{"formula": "Mg6La4CuAg", "sg": "Fmm2", "xc": "rSCAN", "remark": "doubtful: it includes the strain energy of another functional's geometry", "ΔH_mix relative to Mg3La2Ag (Pmm2) and Mg3La2Cu (Pmm2) [meV/atom]": 1.985}